First-principles data

Crystal & Symmetry & System & Functional & Specific surface energy [J m-2] \\
\hline
NiBi(1 0 0) surface & Cmcm & 7.4 Å thin film & r2SCAN+rVV10 & 1.08 \\